Simulation summary

We ran r2SCAN on cubic Lu3InN4 [#221] and found that its heat of formation is -1.51 eV per atom.
We ran r2SCAN on tetragonal BaAuAs [#109] and found that its heat of formation is -1.04 eV per atom.
We ran HSE06 on theophrastite (Ni(OH)2) and found that its heat of formation is -1.24 eV per atom. When Ni(OH)2 (P-3m1) is measured, the formation enthalpy is -529.7 kJ/mol (298 K).
We ran PBE on tetragonal Zr2Nb7Ga [#123] and found that its heat of formation is -0.10 eV per atom.
We ran r2SCAN on tetragonal Pa2GeAsTe2 [#131] and found that its heat of formation is -0.96 eV per atom.
When trigonal V3Ga2B4 [#164] is calculated with PBE, the heat of formation is -0.58 eV per atom.
We ran r²SCAN+rVV10 on Bi3O4Br [P2/c] and found that its heat of formation is -1.34 eV per atom.
We ran r²SCAN+rVV10 on orthorhombic Tl2Ag3InTe4 [#31] and found that its heat of formation is -0.26 eV per atom.
We ran r²SCAN+rVV10 on PbCl2-type BaBrCl [#62] and found that its heat of formation is -2.83 eV per atom.
When monoclinic MnCrS2 [#12] is calculated with r2SCAN, the heat of formation is -0.95 eV per atom.
When orthorhombic LuScAl2O6 [#26] is calculated with PBE, the heat of formation is -3.23 eV per atom.
When BiOsO4 [C2/c] is calculated with r2SCAN, the heat of formation is -1.24 eV per atom.
We ran HSE06 on trigonal PdGeTeO6 [#149] and found that its heat of formation is -1.02 eV per atom.
We ran r2SCAN on rhombohedral KNi2O4 [#166] and found that its heat of formation is -1.25 eV per atom.
We ran r2SCAN on monoclinic NaBaI3 [#8] and found that its heat of formation is -1.78 eV per atom.
We ran r2SCAN on Sr9Ni [R3m] (no spin) and found that its heat of formation is 0.02 eV per atom.